Relaxed structures from a DFT study of an adlayer of vtms on Al/Cu-terminated θ-CuAl2(101)

They can include metastable forms and reference structures, such as a clean host or a free molecule. Learned potentials proposed many of the starting structures, and made any amorphous part.

A slab (Al64C35Cu32H84Si7), relaxed in rev-vdW-DF2 with the first 40 atoms held:
222
Lattice="14.366 0 0 -5.9777 13.0633 0 0 0 25" pbc="T T F"
Al 4.841 0.175 6
Al 9.481 1.808 6
Al -0.245 3.441 6
Al 4.395 5.074 6
Al 9.035 6.707 6
Al -0.691 8.339 6
Al 3.949 9.972 6
Al 8.589 11.605 6
Cu 0.677 1.055 6.348
Cu 5.317 2.688 6.348
Cu 9.958 4.321 6.348
Cu 0.232 5.954 6.348
Cu 4.872 7.587 6.348
Cu 9.512 9.22 6.348
Cu -0.214 10.852 6.348
Cu 4.426 12.485 6.348
Al 12.49 0.901 6.696
Al 2.764 2.534 6.696
Al 7.404 4.167 6.696
Al -2.322 5.8 6.696
Al 2.318 7.433 6.696
Al 6.958 9.066 6.696
Al -2.768 10.699 6.696
Al 1.872 12.332 6.696
Al 7.045 1.556 7.896
Al 11.685 3.189 7.896
Al 1.959 4.822 7.896
Al 6.599 6.455 7.896
Al -3.127 8.088 7.896
Al 1.513 9.721 7.896
Al 6.153 11.353 7.896
Al -3.573 12.986 7.896
Cu 4.492 1.402 8.244
Cu 9.132 3.035 8.244
Cu -0.594 4.668 8.244
Cu 4.046 6.301 8.244
Cu 8.686 7.934 8.244
Cu -1.04 9.567 8.244
Cu 3.6 11.2 8.244
Cu 8.24 12.833 8.244
Al 10.008 0.645 8.602
Al 0.303 2.27 8.565
Al 4.916 3.912 8.598
Al 9.597 5.545 8.566
Al -0.135 7.185 8.604
Al 4.511 8.821 8.592
Al 9.163 10.436 8.585
Al -0.596 12.083 8.554
Al 12.476 0.84 9.667
Al 7.357 4.175 9.662
Al 2.342 7.419 9.723
Al 2.72 2.442 9.754
Al -2.348 5.727 9.808
Al 6.929 9.062 9.779
Al -2.77 10.644 9.786
Al 1.808 12.326 9.783
Cu 3.651 0.083 10.144
Cu 8.235 1.778 10.123
Cu 3.188 4.994 10.142
Cu 7.795 6.688 10.101
Cu 7.395 11.507 10.13
Cu -1.39 3.345 10.198
Cu -1.91 8.273 10.211
Cu 2.746 9.935 10.18
Al 5.716 1.655 10.508
Al 10.381 3.194 10.49
Al 0.72 4.647 10.469
Al 5.128 6.533 10.539
Al 9.962 8.009 10.545
Al 0.19 9.686 10.539
Al 4.901 11.235 10.524
Al -4.835 12.982 10.531
Al 10 0.588 11.5
Al 9.544 5.498 11.506
Al -0.191 7.062 11.528
Al 9.161 10.349 11.504
Al -0.51 12.039 11.46
Al 0.338 2.171 11.749
Al 4.932 3.929 11.728
Cu 12.014 1.889 11.845
Cu 6.924 5.335 11.889
Cu 1.843 8.445 11.932
Al 4.325 8.799 11.895
Cu 2.562 3.449 11.99
Cu -3.093 11.73 12.032
Cu 7.397 0.498 12.07
Cu -2.674 6.765 12.069
Al 8.017 3.172 12.197
Al 6.832 7.772 12.23
Cu 6.574 10.207 12.189
Al 7.217 12.806 12.201
Al 2.286 6.058 12.257
Al 2.703 11.419 12.289
Al 3.548 1.193 12.421
Al -1.517 4.554 12.422
Al -2.719 9.32 12.594
C 3.58 4.114 13.732
C 3.103 8.958 13.661
H 5.975 1.888 13.782
C 0.264 2.629 13.755
H 2.047 8.621 13.84
C 6.991 1.481 13.864
H 5.013 0.179 14.028
H 10.89 2.506 14.018
H 4.643 3.941 13.997
C 3.127 5.541 14.025
H 4.013 6.21 14.003
C 3.213 10.444 13.991
C 6.659 11.196 14.01
H 0.392 11.71 14.002
H 8.749 11.896 14.05
C -2.855 12.247 13.985
C 7.723 12.295 14.032
H -0.096 1.66 14.138
C 8.008 2.564 14.092
H 9.027 5.726 14.128
C -2.716 7.221 14.064
H 4.27 10.714 14.12
C 3.961 0.437 14.247
H 9.004 2.111 14.222
H 1.271 2.754 14.175
C -0.661 3.79 14.153
H 5.678 11.676 14.18
H 3.042 3.353 14.314
H 10.6 7.054 14.312
H 3.67 8.298 14.335
H 10.291 4.511 14.444
H -0.054 4.665 14.445
H 0.302 6.841 14.365
H 8.248 8.09 14.352
H -1.172 8.689 14.377
H 9.34 9.491 14.43
H -2.409 11.345 14.428
H -3.878 12.353 14.371
H 6.293 5.514 14.491
H -2.113 6.431 14.537
C -2.277 8.632 14.459
H 0.27 10.016 14.481
H 6.998 0.672 14.61
H 11.76 1.125 14.716
H 7.609 13.023 14.848
C 11.33 2.113 14.948
C 9.424 5.023 14.882
C 0.479 11.028 14.864
H 9.15 0.28 15.001
C 8.548 8.954 14.974
H 5.577 7.977 15.052
Si 8.006 3.924 15.402
C 0.699 6.948 15.389
Si 7.04 9.989 15.394
C 6.612 5.19 15.498
H 0.904 8.015 15.548
Si 2.253 11.066 15.483
Si 12.676 3.215 15.646
H -0.303 11.288 15.581
H 10.526 1.944 15.676
H 9.771 5.619 15.731
Si 2.224 5.871 15.677
C 5.711 8.748 15.825
H 8.976 8.549 15.898
C 2.982 12.745 15.901
H 1.517 1.478 15.973
H 5.746 2.631 16.024
H 1.179 3.555 16.002
H 7.05 6.077 15.988
H 4.75 9.246 16.003
Si 3.937 0.975 16.076
H 4.204 3.504 16.055
H 5.731 4.894 16.072
H -0.108 6.664 16.08
H -4.453 10.767 16.104
H -2.515 5.552 16.165
Si -2.643 9.008 16.328
C 4.732 2.632 16.442
H 3.954 12.576 16.395
H -2.893 11.466 16.527
H 8.34 0.279 16.587
H 13.8 1.105 16.554
C 1.648 4.339 16.599
C 2.17 0.973 16.696
C 12.112 4.648 16.72
H 10.004 7.102 16.733
H 3.727 7.64 16.716
C -3.546 10.611 16.696
H 5.998 8.23 16.755
C 13.421 2.058 16.942
H 8.03 11.786 16.907
H -4.21 13.029 16.853
H 6.075 0.088 17.039
C 3.324 6.662 16.982
H -0.283 9.741 17
C 7.28 10.988 16.985
H 2.032 9.071 17.068
C 2.387 10.106 17.103
H 9.261 2.715 17.229
C 8.31 3.262 17.151
H 2.47 3.888 17.169
H 4.17 5.999 17.219
C -0.972 12.986 17.249
H 11.245 4.364 17.336
H 0.902 4.688 17.333
C 10.746 7.685 17.287
H 6.321 11.46 17.262
H -1.148 11.908 17.298
H -1.432 4.901 17.41
C -1.078 9.1 17.392
H 7.509 2.591 17.492
H 4.827 2.745 17.536
H 3.42 10.103 17.483
H 2.095 1.516 17.65
H 12.563 1.815 17.596
H -0.17 2.508 17.574
H -0.65 8.105 17.574
H -2.939 6.978 17.777
H 7.576 10.327 17.816
H -3.827 10.613 17.763
H 1.772 10.639 17.849
H 8.353 4.111 17.855
H 2.728 6.778 17.903
H 10.206 8.222 18.086
H 4.809 0.324 18.259
H -1.381 9.506 18.373

A slab (Al64C35Cu32H84Si7), relaxed in rev-vdW-DF2 with the first 40 atoms held:
222
Lattice="14.366 0 0 -5.9777 13.0633 0 0 0 25" pbc="T T F"
Al 4.841 0.175 6
Al 9.481 1.808 6
Al -0.245 3.441 6
Al 4.395 5.074 6
Al 9.035 6.707 6
Al -0.691 8.339 6
Al 3.949 9.972 6
Al 8.589 11.605 6
Cu 0.677 1.055 6.348
Cu 5.317 2.688 6.348
Cu 9.958 4.321 6.348
Cu 0.232 5.954 6.348
Cu 4.872 7.587 6.348
Cu 9.512 9.22 6.348
Cu -0.214 10.852 6.348
Cu 4.426 12.485 6.348
Al 12.49 0.901 6.696
Al 2.764 2.534 6.696
Al 7.404 4.167 6.696
Al -2.322 5.8 6.696
Al 2.318 7.433 6.696
Al 6.958 9.066 6.696
Al -2.768 10.699 6.696
Al 1.872 12.332 6.696
Al 7.045 1.556 7.896
Al 11.685 3.189 7.896
Al 1.959 4.822 7.896
Al 6.599 6.455 7.896
Al -3.127 8.088 7.896
Al 1.513 9.721 7.896
Al 6.153 11.353 7.896
Al -3.573 12.986 7.896
Cu 4.492 1.402 8.244
Cu 9.132 3.035 8.244
Cu -0.594 4.668 8.244
Cu 4.046 6.301 8.244
Cu 8.686 7.934 8.244
Cu -1.04 9.567 8.244
Cu 3.6 11.2 8.244
Cu 8.24 12.833 8.244
Al -0.196 7.201 8.532
Al 10.019 0.649 8.579
Al 0.264 2.276 8.58
Al 4.917 3.897 8.581
Al 9.569 5.535 8.556
Al 4.532 8.842 8.579
Al 9.141 10.442 8.585
Al -0.583 12.072 8.609
Al 2.719 2.492 9.682
Al 7.373 4.07 9.68
Al 2.267 7.454 9.696
Al -2.774 10.678 9.717
Al 1.868 12.3 9.672
Al 12.439 0.828 9.774
Al -2.377 5.765 9.753
Al 6.998 9.008 9.79
Cu 3.651 0.135 10.144
Cu 3.199 5.021 10.123
Cu 7.829 6.577 10.128
Cu 8.325 1.747 10.21
Cu -1.454 3.419 10.186
Cu -1.988 8.322 10.208
Cu 2.726 9.959 10.231
Cu 7.417 11.504 10.222
Al 0.7 4.793 10.321
Al 10.424 3.175 10.423
Al 5.775 1.526 10.491
Al 5.261 6.372 10.546
Al 0.16 9.774 10.524
Al 4.795 11.456 10.498
Al -4.771 12.812 10.455
Al 9.854 8.064 10.613
Al -0.182 7.157 11.354
Al 0.371 2.199 11.465
Al 4.399 8.696 11.539
Al 4.939 3.834 11.597
Al 9.568 5.437 11.558
Al 10.052 0.603 11.738
Al -0.623 12.032 11.664
Cu 7.442 0.301 11.902
Cu 2.343 3.612 11.92
Cu 7.04 5.04 11.941
Cu 6.368 10.124 11.909
Al 9.015 10.354 11.897
Cu 12.168 2.001 11.964
Cu -2.64 6.699 12.036
Cu 1.859 8.491 12
Cu -3.045 11.719 11.969
Al 3.515 1.503 12.242
Al 2.289 6.135 12.186
Al 7.011 7.513 12.272
Al 7.569 12.967 12.283
Al 8.329 3.04 12.428
Al -2.835 9.309 12.435
Al -1.02 4.744 12.516
Al 2.013 11.09 12.509
C 10.583 1.551 13.556
C 5.584 9.258 13.584
H 11.278 2.425 13.664
H 4.552 8.865 13.696
H 1.855 3.957 13.829
C 1.637 5.057 13.8
C -2.169 12.211 13.767
H -4.902 12.8 13.778
C 1.52 8.964 13.945
C 8.584 10.82 13.852
C 3.479 0.609 14.047
C 9.186 2.033 14.007
H -0.079 6.343 14.032
C -2.795 7.162 14.013
H 0.43 9.099 14.018
H -1.106 11.978 13.964
C 8.488 12.327 13.982
H 8.554 1.134 14.108
C 0.146 5.255 14.141
C 6.576 8.197 14.09
H 6.377 0.185 14.235
H 10.985 0.775 14.223
H 10.528 6.909 14.23
H 5.566 10.208 14.154
H 2.415 0.724 14.327
H 4.324 6.054 14.335
C -2.508 8.636 14.32
H 7.534 8.669 14.347
H 3.351 10.084 14.331
C 2.257 10.253 14.332
H 7.673 10.367 14.251
H 6.676 1.923 14.373
H 5.004 3.75 14.435
H -1.41 8.792 14.38
H 9.427 10.387 14.415
H -2.722 11.491 14.381
H 12.943 2.187 14.509
H 10.759 4.633 14.626
H 9.053 5.12 14.594
H 2.305 5.446 14.586
H -2.157 6.463 14.572
H 1.775 8.085 14.555
H 0.324 2.106 14.71
C 6.284 1.049 14.912
H 3.508 7.522 14.943
H 3.362 3.69 15.116
H 5.407 12.178 15.121
C -0.636 1.847 15.191
C 9.832 4.659 15.223
C 4.217 6.726 15.203
C 4.389 3.342 15.256
Si 4.52 1.472 15.358
H 6.962 5.138 15.426
H 9.094 7.691 15.408
Si 13.755 0.003 15.543
Si 5.918 7.362 15.637
Si 9.325 2.921 15.701
H 6.929 0.866 15.774
H 2.957 13.034 15.812
H -4.039 11.479 15.95
H -0.347 11.881 15.89
C 6.168 12.178 15.916
Si 0.054 5.094 16.048
H 3.79 6.142 16.032
Si -3.232 9.066 16.044
H -0.504 10.116 15.978
H -0.708 2.419 16.12
H 10.006 5.312 16.088
Si 1.883 10.766 16.109
H 6.433 11.128 16.122
H 1.567 3.012 16.205
H 4.751 3.789 16.195
C 6.871 5.881 16.231
C 9.399 8.348 16.232
H 0.088 7.598 16.283
H 8.662 9.159 16.308
H 11.569 1.907 16.398
H 6.872 3.197 16.43
H 12.247 3.894 16.416
C 0.047 10.981 16.372
H 1.706 6.898 16.481
C -3.355 10.868 16.548
H -2.318 5.633 16.562
H 7.874 6.115 16.604
H -2.377 11.356 16.561
C 2.791 12.322 16.629
C 0.643 6.75 16.706
C 1.281 3.867 16.827
C -1.642 4.802 16.785
H 5.226 9.489 16.806
H 5.715 12.578 16.831
C 10.604 2.146 16.854
C 7.839 2.946 16.869
H 3.025 8.64 16.93
H 3.769 12.049 17.044
H 2.204 4.394 17.115
H 6.307 5.416 17.055
C 5.801 8.59 17.064
H 1.294 0.276 17.219
C 4.135 1.072 17.163
H 9.34 7.758 17.161
C -5.714 12.962 17.217
H 10.196 1.226 17.288
H 4.166 0.008 17.425
H 3.148 1.467 17.449
H 7.753 1.976 17.38
H 6.798 8.904 17.405
C 2.434 9.454 17.366
H 2.227 12.831 17.428
H -2.127 7.262 17.485
C -2.253 8.348 17.497
H -0.171 11.051 17.451
H 8.065 3.7 17.641
H -1.264 8.805 17.626
H -3.733 10.869 17.584
H 8.654 11.948 17.638
H 10.781 2.849 17.684
H 4.886 1.594 17.78
H 0.838 3.462 17.752
H 0.532 6.783 17.802
H 14.037 0.537 17.898
H -1.553 4.722 17.882
H 5.294 8.112 17.918
H 1.568 8.998 17.865
H 3.054 9.93 18.141
H -2.846 8.598 18.394

A slab (Al64C40Cu32H96Si8), relaxed in rev-vdW-DF2 with the first 40 atoms held:
240
Lattice="14.366 0 0 -5.9777 13.0633 0 0 0 25" pbc="T T F"
Al 4.841 0.175 6
Al 9.481 1.808 6
Al -0.245 3.441 6
Al 4.395 5.074 6
Al 9.035 6.707 6
Al -0.691 8.339 6
Al 3.949 9.972 6
Al 8.589 11.605 6
Cu 0.677 1.055 6.348
Cu 5.317 2.688 6.348
Cu 9.958 4.321 6.348
Cu 0.232 5.954 6.348
Cu 4.872 7.587 6.348
Cu 9.512 9.22 6.348
Cu -0.214 10.852 6.348
Cu 4.426 12.485 6.348
Al 12.49 0.901 6.696
Al 2.764 2.534 6.696
Al 7.404 4.167 6.696
Al -2.322 5.8 6.696
Al 2.318 7.433 6.696
Al 6.958 9.066 6.696
Al -2.768 10.699 6.696
Al 1.872 12.332 6.696
Al 7.045 1.556 7.896
Al 11.685 3.189 7.896
Al 1.959 4.822 7.896
Al 6.599 6.455 7.896
Al -3.127 8.088 7.896
Al 1.513 9.721 7.896
Al 6.153 11.353 7.896
Al -3.573 12.986 7.896
Cu 4.492 1.402 8.244
Cu 9.132 3.035 8.244
Cu -0.594 4.668 8.244
Cu 4.046 6.301 8.244
Cu 8.686 7.934 8.244
Cu -1.04 9.567 8.244
Cu 3.6 11.2 8.244
Cu 8.24 12.833 8.244
Al 9.605 5.574 8.548
Al 4.476 8.824 8.537
Al 9.999 0.66 8.563
Al 0.271 2.278 8.588
Al 4.846 3.908 8.57
Al -0.164 7.182 8.564
Al 9.204 10.445 8.583
Al -0.571 12.088 8.563
Al 7.349 4.135 9.553
Al -2.295 5.763 9.732
Al 6.938 9.017 9.657
Al 1.83 12.399 9.736
Al 12.412 0.862 9.759
Al 2.727 2.51 9.752
Al 2.261 7.349 9.758
Al -2.736 10.668 9.768
Cu 3.638 0.159 10.126
Cu 2.702 9.955 10.146
Cu 7.39 11.538 10.096
Cu 8.191 1.831 10.188
Cu -1.44 3.373 10.211
Cu 7.776 6.623 10.176
Cu 3.174 4.995 10.348
Cu -1.839 8.25 10.277
Al 0.645 4.825 10.368
Al 10.39 3.047 10.455
Al 5.305 6.157 10.473
Al 9.846 8.072 10.522
Al 0.177 9.702 10.492
Al 4.867 11.339 10.529
Al -4.811 13.025 10.505
Al 5.676 1.778 10.602
Al 4.493 8.729 11.328
Al 9.456 5.358 11.431
Al 9.238 10.463 11.431
Al -0.57 12.101 11.426
Al 9.926 0.55 11.487
Al 0.194 2.189 11.634
Al -0.06 7.106 11.719
Cu 7.025 4.931 11.87
Cu -2.937 6.842 11.918
Cu 6.671 10.069 11.867
Cu 2.145 3.554 11.952
Cu 1.968 8.504 11.954
Cu -3.033 11.839 12.006
Cu 7.387 0.507 12.07
Cu 12.035 1.947 12.054
Al 4.768 3.863 12.182
Al 6.846 7.603 12.244
Al 1.914 11.165 12.206
Al 7.318 12.793 12.235
Al 11.967 4.46 12.252
Al 3.382 1.319 12.421
Al -2.574 9.403 12.403
Al 3.264 6.462 12.523
Al 7.689 2.86 12.945
H 0.252 5.138 13.401
C -0.325 6.077 13.469
C 1.329 2.572 13.625
H 9.677 7.009 13.641
H 4.386 10.065 13.582
C -1.802 5.798 13.738
H 0.024 8.737 13.747
C 1.105 8.93 13.748
C 7.272 9.43 13.701
H 0.261 2.354 13.844
H -2.355 6.783 13.771
H 8.347 9.591 13.806
H 5.651 12.065 13.822
C 11.982 1.129 13.939
C -2.226 11.515 13.855
H -1.15 11.746 13.942
H 1.687 0.491 14.034
C 1.407 10.381 14.018
C 7.045 0.963 14.062
H 5.987 1.249 14.133
C 2.244 1.44 14.139
H 1.492 3.543 14.13
C 4.279 4.354 14.108
H 5.05 6.343 14.131
C 6.491 12.749 14.052
H 9.778 4.804 14.243
H 7.038 5.161 14.209
C 6.874 8.051 14.174
H 6.733 10.246 14.204
H 0.487 10.948 14.224
H -5.216 11.468 14.189
H 10.942 1.256 14.275
H 10.594 3.229 14.254
C 4.068 5.867 14.313
H 0.141 6.674 14.267
C -2.528 10.068 14.301
H 3.602 12.713 14.274
H 5.81 8.023 14.424
H 1.588 8.213 14.427
H 3.856 8.552 14.367
H -3.631 10.029 14.381
H 9.013 1.69 14.486
H 12.605 1.82 14.519
H 3.429 3.772 14.485
H -2.743 12.261 14.479
H 1.143 13.006 14.476
H 9.803 8.476 14.612
C 4.13 9.598 14.552
C 7.979 2.007 14.733
H 5.162 4.013 14.673
C 9.63 7.395 14.674
C 10.397 4.13 14.852
H 5.024 9.633 15.174
H -0.597 3.194 15.261
C 7.292 5.373 15.263
H 10.448 6.971 15.254
Si 2.764 10.62 15.28
C 8.992 11.486 15.28
C 3.46 12.334 15.297
Si 11.973 4.98 15.375
Si 7.928 7.109 15.38
H 5.177 2.454 15.633
H 7.984 4.6 15.587
H 9.801 3.833 15.718
H 9.06 10.458 15.657
H -4.55 12.052 15.713
Si 7.313 12.221 15.684
H 1.227 5.802 15.779
H -1.096 7.333 15.778
H 4.429 12.351 15.809
H 2.793 13.014 15.822
H 5.107 0.703 15.865
H 6.377 5.267 15.856
Si 2.809 1.575 15.987
C -1.04 3.875 15.99
H 0.157 8.565 15.972
Si -1.975 9.695 16.085
C 4.665 1.655 16.178
Si 3.687 6.219 16.166
H -0.016 11.195 16.165
H 10.67 1.729 16.251
H 2.031 3.976 16.326
C -0.828 8.245 16.32
H -0.242 1.399 16.447
H -0.243 4.532 16.362
H 1.553 7.404 16.424
H 6.394 9.948 16.442
C 1.847 6.354 16.496
Si 8.175 2.072 16.681
H 5.527 7.841 16.69
H 3.976 8.676 16.75
C -0.941 11.113 16.744
H -1.43 12.087 16.733
C 13.422 0.646 16.812
H -1.406 3.293 16.847
C 6.476 10.968 16.836
H 12.44 1.121 16.929
C 1.994 3.022 16.853
H 0.844 12.968 16.909
H 4.52 3.915 16.997
C 11.589 5.868 17.023
H 11.173 6.877 17.017
C 4.472 7.735 16.956
H 10.197 8.772 16.957
C 10.026 1.896 17.121
H 0.946 2.793 17.071
C 2.332 10.238 17.083
H -3.243 12.289 17.095
H 4.882 1.774 17.249
C 7.974 7.556 17.224
H 5.489 11.28 17.208
C 2.404 0.246 17.287
C 4.427 4.942 17.349
H 1.905 9.246 17.274
C -3.413 9.489 17.294
H -0.744 8 17.39
H 8.036 8.631 17.437
H 10.861 5.213 17.534
H 1.592 6.013 17.512
H -3.932 10.431 17.514
H 1.626 10.986 17.458
H 1.347 0.22 17.564
C 7.332 0.614 17.567
H 10.396 2.791 17.648
H 8.229 4.451 17.648
H -1.867 5.891 17.641
H 5.416 5.296 17.669
H 8.867 7.079 17.659
H 3.248 10.333 17.689
H 7.143 10.913 17.715
H 13.747 0.325 17.814
H 10.159 1.041 17.803
H 2.501 3.148 17.821
C 7.677 3.514 17.8
H 6.605 3.73 17.788
H 7.106 7.154 17.763
H -0.662 10.889 17.788
H 4.426 7.569 18.047
H 8.091 0.061 18.14
H 2.964 0.595 18.174
H -3.001 9.111 18.245
H 6.585 0.986 18.283
H 3.792 4.939 18.25
H 7.929 3.146 18.81

A slab (Al64C40Cu32H96Si8), relaxed in rev-vdW-DF2 with the first 40 atoms held:
240
Lattice="14.366 0 0 -5.9777 13.0633 0 0 0 25" pbc="T T F"
Al 4.841 0.175 6
Al 9.481 1.808 6
Al -0.245 3.441 6
Al 4.395 5.074 6
Al 9.035 6.707 6
Al -0.691 8.339 6
Al 3.949 9.972 6
Al 8.589 11.605 6
Cu 0.677 1.055 6.348
Cu 5.317 2.688 6.348
Cu 9.958 4.321 6.348
Cu 0.232 5.954 6.348
Cu 4.872 7.587 6.348
Cu 9.512 9.22 6.348
Cu -0.214 10.852 6.348
Cu 4.426 12.485 6.348
Al 12.49 0.901 6.696
Al 2.764 2.534 6.696
Al 7.404 4.167 6.696
Al -2.322 5.8 6.696
Al 2.318 7.433 6.696
Al 6.958 9.066 6.696
Al -2.768 10.699 6.696
Al 1.872 12.332 6.696
Al 7.045 1.556 7.896
Al 11.685 3.189 7.896
Al 1.959 4.822 7.896
Al 6.599 6.455 7.896
Al -3.127 8.088 7.896
Al 1.513 9.721 7.896
Al 6.153 11.353 7.896
Al -3.573 12.986 7.896
Cu 4.492 1.402 8.244
Cu 9.132 3.035 8.244
Cu -0.594 4.668 8.244
Cu 4.046 6.301 8.244
Cu 8.686 7.934 8.244
Cu -1.04 9.567 8.244
Cu 3.6 11.2 8.244
Cu 8.24 12.833 8.244
Al 9.612 5.575 8.547
Al 4.478 8.825 8.53
Al 10.007 0.659 8.564
Al 0.27 2.278 8.587
Al 4.849 3.906 8.568
Al -0.176 7.183 8.567
Al 9.202 10.447 8.589
Al -0.574 12.087 8.56
Al 7.35 4.133 9.549
Al 2.726 2.504 9.748
Al -2.294 5.76 9.742
Al 2.257 7.347 9.742
Al 6.942 9.02 9.653
Al 1.832 12.399 9.729
Al 12.421 0.857 9.771
Al -2.738 10.661 9.776
Cu 3.635 0.146 10.123
Cu 2.703 9.95 10.139
Cu 7.39 11.555 10.115
Cu 8.197 1.831 10.185
Cu -1.435 3.367 10.221
Cu 7.785 6.616 10.166
Cu 3.179 4.996 10.333
Cu -1.848 8.261 10.3
Al 0.647 4.831 10.361
Al 10.405 3.029 10.463
Al 5.314 6.154 10.468
Al 9.844 8.071 10.528
Al 0.176 9.699 10.483
Al 4.863 11.337 10.526
Al -4.81 13.02 10.507
Al 5.68 1.769 10.588
Al 4.495 8.717 11.313
Al 9.463 5.349 11.429
Al 9.227 10.464 11.445
Al -0.57 12.098 11.418
Al 9.93 0.542 11.484
Al 0.208 2.19 11.632
Al -0.065 7.115 11.721
Cu 2.153 3.57 11.939
Cu 7.033 4.93 11.865
Cu -2.936 6.838 11.929
Cu 1.975 8.489 11.936
Cu 6.648 10.072 11.853
Cu -3.031 11.828 12.02
Cu 7.388 0.502 12.056
Cu 12.059 1.913 12.07
Al 4.781 3.854 12.165
Al 6.867 7.605 12.222
Al 1.897 11.155 12.189
Al 11.965 4.448 12.256
Al 7.374 12.779 12.314
Al 3.388 1.322 12.389
Al 3.282 6.449 12.513
Al -2.648 9.397 12.457
Al 7.729 2.861 12.918
H 0.246 5.107 13.353
C -0.316 6.051 13.449
H 4.38 10.023 13.545
C 1.334 2.591 13.605
C -1.792 5.783 13.737
H 9.702 7.001 13.665
H 0.001 8.709 13.716
C 1.084 8.896 13.716
C 7.277 9.448 13.676
H 0.267 2.385 13.84
H -2.341 6.771 13.776
H 8.354 9.635 13.766
C -2.254 11.501 13.884
H 5.729 12.026 13.851
H 1.674 0.502 14.012
C 7.044 0.991 14.036
C 12.027 1.093 13.962
C 1.393 10.344 13.99
H -1.175 11.715 13.968
H 5.996 1.314 14.096
C 2.244 1.449 14.098
H 1.516 3.555 14.115
C 4.305 4.339 14.093
H 5.087 6.325 14.105
C 6.905 8.058 14.146
C 6.55 12.715 14.137
H 7.065 5.17 14.197
H 6.736 10.249 14.2
H 0.478 10.915 14.209
H 3.531 12.676 14.163
H 10.979 1.214 14.272
H 10.632 3.195 14.294
H 9.818 4.771 14.25
C 4.105 5.854 14.297
H 0.172 6.623 14.252
H 3.86 8.515 14.35
H 5.839 8.024 14.393
H 1.562 8.175 14.395
C -2.587 10.073 14.364
H 9.034 1.667 14.459
H 12.631 1.804 14.538
H 3.452 3.765 14.476
C 4.129 9.566 14.521
H -3.688 10.058 14.473
H -2.76 12.273 14.484
H 1.1 13.034 14.459
H 9.832 8.469 14.638
C 8.007 2.007 14.709
H 5.188 3.992 14.656
C 9.648 7.39 14.697
C 10.434 4.107 14.875
H 5.03 9.609 15.133
H -4.916 11.527 15.127
Si 2.759 10.593 15.238
C 3.428 12.315 15.199
H -0.56 3.185 15.287
C 7.314 5.379 15.253
H 10.455 6.957 15.286
Si 12.006 4.972 15.385
Si 7.936 7.121 15.376
H 5.223 2.425 15.634
H 8.02 4.615 15.569
H 9.832 3.826 15.743
H -1.07 7.324 15.718
H 8.467 10.133 15.656
H 4.41 12.357 15.675
H 2.768 12.996 15.731
H 5.121 0.667 15.834
H 6.402 5.25 15.844
H 1.288 5.757 15.751
Si 2.832 1.557 15.931
H 0.186 8.554 15.91
C 8.706 11.181 15.858
Si 7.163 12.23 15.882
C -0.982 3.898 15.998
C 4.685 1.623 16.147
Si -1.956 9.67 16.124
H -0.042 11.257 16.135
H 10.695 1.655 16.224
Si 3.732 6.205 16.15
H -0.176 4.573 16.314
C -0.789 8.223 16.274
H -0.154 1.372 16.393
H 2.11 3.951 16.415
H 1.586 7.376 16.367
C 1.89 6.33 16.466
H 5.537 7.894 16.631
Si 8.211 2.062 16.656
H 3.946 8.649 16.75
H -3.375 12.189 16.655
H 5.726 10.276 16.766
C -0.907 11.077 16.785
C 13.459 0.73 16.856
C 2.043 2.967 16.882
H -1.313 3.355 16.893
C 4.498 7.734 16.933
H 9.153 11.215 16.855
H -1.434 12.021 16.919
H 0.858 12.97 16.886
H 12.534 1.307 16.963
H 4.568 3.9 16.979
C 11.62 5.864 17.029
H 11.173 6.86 17.022
C 2.34 10.236 17.047
C 2.409 0.115 17.069
C 10.058 1.85 17.093
H 0.99 2.761 17.093
H 10.157 8.912 17.063
C 6.062 11.265 17.097
H 4.872 1.721 17.227
C 7.935 7.601 17.214
H 1.897 9.252 17.248
C 4.468 4.926 17.335
H -0.676 7.954 17.336
H 1.375 0.149 17.415
H 7.882 8.682 17.405
C -3.309 9.42 17.423
H 1.647 10.998 17.417
C 7.352 0.613 17.541
H 1.624 6.008 17.485
H 5.193 11.828 17.464
H 10.451 2.742 17.606
H 8.294 4.441 17.624
H 10.917 5.192 17.553
H -1.831 5.917 17.636
H 3.26 10.323 17.647
H 5.452 5.283 17.667
H 8.867 7.227 17.667
H 10.173 1.002 17.787
C 7.736 3.508 17.78
H 6.666 3.733 17.778
H 7.106 7.123 17.753
H -0.521 10.769 17.771
H 13.799 0.469 17.87
H 2.562 3.018 17.851
H -3.62 10.378 17.862
H 3.055 0.239 17.955
H 4.496 7.56 18.023
H 6.722 11.096 17.967
H 8.107 0.055 18.116
H 3.823 4.915 18.229
H -2.883 8.814 18.239
H 6.609 0.992 18.257
H 7.994 3.138 18.788
